First-principles data

- MnAlSi [I4/mmm]: HSE12s volume 13.1 Å³ per atom